1. La$_2$Pd$_5$Si [I4mm]: DFT (r2SCAN) L* (CIELAB colour) 74, a* 3, CIELAB b* 6, CIELAB chroma C* 6